First-principles data

HSE06 (partly with r2SCAN force constants) + T-matrix and Boltzmann transport run on bixbyite In2O3 in Ia-3, lanthanum atom occupying an indium lattice site (LaIn), C2-symmetric In site, charge +2, no free-carrier scattering, 1e20 defects/cm³ (remark: the same calculation in r2SCAN missed its lab check on dopants that give free carriers; the defect's scattering is probably a little low) finished: lattice thermal conductivity suppression (1 − κ_L/κ_L,0) at room temperature = 34 %, additional thermal resistivity at room temperature = 40 m K/kW